Task: estimate the r2SCAN+rVV10 result for a trigonal NiPd2(0001) slab in P-3m1.
Answer: surface energy σ 1.59 J/m^2

Q: What does PBEsol give for monoclinic SrCeBiAuO6 in Pm?
A: The shear modulus μ is 37 GPa and the modulus of elasticity is 99 GPa.